Calculated properties

YScAl2N4 in Pmmm was studied in DFT (LDA) (remark: doubtful: the cell and its end members may not have kept one structure), where its energy of mixing from YSc3N4 and YAl3N4 in the Pmmm structure equals 150.3 meV/atom.